Calculated properties

## hexagonal GaN (P63mc) with Hg substituting for 2.78% of the Ga atoms (1.2×10²¹ cm⁻³), ordered doping, neutral 3m-symmetry centers, lattice parameters constrained to those of the undoped r2SCAN crystal
r2SCAN results
remark: not checked against measurements
average Hg nearest-neighbor distance: 2.206 Å
d_min(Hg–NN): 2.174 Å
maximum nearest-neighbor (NN) distance d_max of Hg: 2.216 Å
deviation of the mercury position from the ideal site: 0.08 Å
net magnetic moment per dopant: 0.99 μ_B
mean nearest-neighbour distance at the substitution site in the pristine host: 1.948 Å